r²SCAN on HSE06 geometries predicts that Ge on La's site next to a vacancy of O in hexagonal La2O3 (space group P-3m1) (charge 0, spin 1/2, on the O site with 4 La at a mean 2.39 Å, about Cs symmetry, nucleus: La with 7 O at 2.34 to 2.94 Å, 3.89 Å from the atom with the most spin, mean of 2 alike) (remark: this charge is never the stable one; the isotropic part lacks core polarization) has a ¹³⁹La isotropic hyperfine coupling constant of 6.71 MHz and a lanthanum-139 axial hyperfine parameter b (with A∥ = a + 2b) of 2.76 MHz.
r²SCAN-D4//ωB97X-D3(BJ) predicts that the gas-phase reaction MoH2Cp2 + Si(NH2)4 → MoH(NHSi(NH2)3)Cp2 + H2 (second reactant: a molecular model of an amino group; surface modeled: silicon nitride) (remark: not checked against measurements) has an enthalpy barrier at 298 K with respect to the free reactants on the singlet potential energy surface of 266.3 kJ/mol.
LAK on r²SCAN geometries gives an In atom (bonded to 5 O; 3.15 Å from the defect) at an O vacancy holding two H (charge 0; as two H on metals; the missing O was bonded to 2 In and 1 Ga; nearest metals In at 1.8 Å, In at 2.1 Å, Ga at 2.9 Å, In at 3.2 Å and In at 3.5 Å) in amorphous InGaZnO_x (In/Ga/Zn molar ratio 10/1/1) (remark: such values missed their lab check, which had only other elements; a learned potential made the glass) a nuclear quadrupole interaction constant C_Q(¹¹⁵In) of -247 MHz.
r2SCAN meta-GGA gives an O vacancy near the interface of amorphous SiO2 on β-Ga2O3(-201) (0.9 Å into the β-Ga2O3 from interface 2, at a site bonded to 3 Ga) (remark: one site in one model; a metastable level in HSE06; not converged with the cell's size; the same calculation in HSE06 missed its lab check) a thermodynamic transition level ε(+2/+1) relative to the β-Ga2O3 VBM of 1.88 eV.